Computed values

With r2SCAN meta-GGA, we obtain for C8H4F3N (P21/c) a r2SCAN gap without the coupling of 4.01 eV.
In the lab, Ba5Nb4O15 (P-3m1) shows a band gap of 3.85 eV (layered perovskite). With r2SCAN meta-GGA, we obtain for Ba5Nb4O15 (P-3m1) a r2SCAN gap without the coupling of 3.21 eV.
With r2SCAN meta-GGA, we obtain for C14H15ClN2O2S (P-1) a r2SCAN gap without the coupling of 3.00 eV.
Measurements on KPbBiSe3 (cubic, Fm-3m) find a band gap of 0.58 eV. Calculations on KPbBiSe3 (P21/m) with r2SCAN meta-GGA yield a r2SCAN gap without the coupling of 1.24 eV.
With r2SCAN meta-GGA, we obtain for Fr2CuCl5 (I4mm) a r2SCAN gap without the coupling of 0.37 eV.
Calculations on CaCl2-type CaBr2 (Pnnm) with r2SCAN meta-GGA yield a r2SCAN gap without the coupling of 5.12 eV.
Experimentally, CdI2 (phase not stated) has a band gap of 3.1 eV (bulk). With r2SCAN meta-GGA, we obtain for CdI2 (R-3m) a r2SCAN gap without the coupling of 2.74 eV.
With r2SCAN meta-GGA, we obtain for C8H5F3N2 (P32) a r2SCAN gap without the coupling of 3.44 eV.
Calculations on TlCdZrF7 (Cmcm) with r2SCAN meta-GGA yield a r2SCAN gap without the coupling of 5.63 eV.
Calculations on C3H10Cd2N2Se2 (Cmc21) with r2SCAN meta-GGA yield a r2SCAN gap without the coupling of 2.82 eV.
Calculations on PbInCl3 (R-3) with r2SCAN meta-GGA yield a r2SCAN gap without the coupling of 2.56 eV.
Calculations on RbPbInCl4 (I4mm) with r2SCAN meta-GGA yield a r2SCAN gap without the coupling of 2.98 eV.
Calculations on C9H11N3O2S (Cc) with r2SCAN meta-GGA yield a r2SCAN gap without the coupling of 2.62 eV.
Calculations on Li2CuAsO4 (Pmn21) with r2SCAN meta-GGA yield a r2SCAN gap without the coupling of 0.98 eV.
Calculations on RbKSiSe2S (C2/m) with r2SCAN meta-GGA yield a r2SCAN gap without the coupling of 2.86 eV.
Calculations on BaAlSbS4 (P21/m) with r2SCAN meta-GGA yield a r2SCAN gap without the coupling of 2.56 eV.